An In atom (bonded to 5 O; 2.95 Å from the defect) at an O vacancy holding two H (charge +2; as one H on metal and a hydroxyl; the missing O was bonded to 4 In; nearest metals In at 2.0 Å, In at 2.3 Å, In at 2.4 Å, In at 2.7 Å and In at 3.6 Å) in non-crystalline In–Ga–Zn oxide with [In]:[Ga]:[Zn] = 2:1:1 was studied in LAK on r2SCAN geometries (remark: such values missed their lab check, which had only other elements; a learned potential made the glass), where its ¹¹⁵In nuclear quadrupole coupling constant (C_Q) equals 171 MHz.
Within PBEsol (partly with r2SCAN force constants) + T-matrix and Boltzmann transport, Pd on C's site in 4H-SiC in P63mc (4H polytype, hexagonal (h) C site, charge +2, no free-carrier scattering, averaged over directions) (remark: the same calculation in r2SCAN missed its lab check on dopants that give free carriers; the defect's scattering is probably a little low; from a small supercell, whose images affect the defect strongly) is found to have a threshold defect concentration (10% decrease in lattice thermal conductivity κ_lat, 300 K) of 2.9e+18 cm^-3 and a threshold defect concentration (50% decrease in lattice thermal conductivity κ_lat, 300 K) of 4.7e+19 cm^-3.
Within detailed balance with unit sticking on r2SCAN+rVV10//rev-vdW-DF2, C2H6 adsorbed on Al-terminated Al3Ta(110) (remark: the same calculation in rev-vdW-DF2 missed its lab check on binding energies) is found to have a log10 k_des(200 °C) in s⁻¹ of 12.0, a log10 k_des(300 °C) in s⁻¹ of 12.2 and a log10 k_des(400 °C) in s⁻¹ of 12.3.
the gas-phase dissociative electron attachment e⁻ + Te(OH)(OMe) → Te(OMe) + OH⁻ was studied in B2GP-PLYP-D3(BJ)//ωB97X-D3(BJ) (remark: not checked against measurements), where its 0 K thermochemical threshold energy equals 1.07 eV.